Crystal, Symmetry, System, Method, Remark, Result
potassium thallium bismuth fluoride (K₂TlBi₂F₁₀), #83, (211)-oriented surface, r2SCAN, perhaps lowered by a distortion, E_surf 0.3 J m-2
scandium tungsten rhenium carbide (ScW₂Re₂C₄), #186, -, r2SCAN, -, ΔE_f -0.2 eV/atom
calcium molybdenum oxide (Ca₃MoO₅), #9, -, HSE06, -, calculated minimum direct band gap 1.96 eV; crystal density 4.16 g/cm³
Li3FeN2, I-42d, -, HSE06, -, ΔE_f -0.5 eV/atom
zirconium niobium molybdenum nitride (ZrNbMoN₅), #4, -, r2SCAN, -, magnetic moment 0.0 μB/atom
At1 Fr3 O3 Te1, #143, -, r2SCANh, -, cell volume per atom 41 A^3/atom
Cu3 H2 O12 Si4, #2, -, r2SCAN+U+rVV10, -, ΔE_f -2.1 eV/atom
intermetallic Mn₈Rh₇Cu, #221, -, r2SCAN+rVV10, -, cell volume per atom 14 A^3/atom
intermetallic FeRu, #194, -, r2SCAN, -, largest atomic magnetic moment 2.94 μ_B; saturation magnetization 0.00 T; abs((N_↑ − N_↓)/(N_↑ + N_↓)) at E_F 0.00 %; E(lowest non-FM order) − E(FM) -187 meV per magnetic atom
intermetallic Ta₁₉Ir₁₈Cu₃, #129, -, r2SCAN, -, magnetic moment 0.0 μB/atom
tephroite (Mn₂SiO₄), -, -, r2SCAN+U, -, spin-spiral stabilization energy relative to the most stable collinear configuration 0.0 meV per magnetic atom; twist rate of the spin spiral 0 ° per nm; deviation from collinearity of the nearest mutually rotated spins in the spin spiral 0.00 deg
intermetallic VSn, #191, -, r2SCAN, -, crystal density 6.88 g/cm³; cohesion energy 4.09 eV/atom; density of states at the Fermi energy 0.399 per eV per atom
molybdenum selenide (MoSe₄), #66, -, r2SCAN+rVV10, -, calculated E_g 0.0 eV
MnVSiO5, Cc, -, HSE06, -, average altermagnetic splitting ⟨ΔE⟩ from HSE06 0.061 eV
MnS2, P21/m, "double counting: fixed, bands: r2scan, kelvin: 600", r2SCAN+DMFT at 600 K with a fixed double counting, -, relative DMFT spectral weight of the magnetic ions at the poorer gap edge (taken as 0 for no gap or a gap set by a wide band) 0.00 %
Te4S3O13, Pm, -, "the learned potential PET-MAD, at its own relaxed structure and not DFT's", -, volume after relaxation with a machine learning potential 15.65 A^3/atom; ML-potential energy of formation for structures optimised with the same potential -1.078 eV/atom; ΔE_MLIP vs. competing phases (all phases MLIP-relaxed) 33 meV atom⁻¹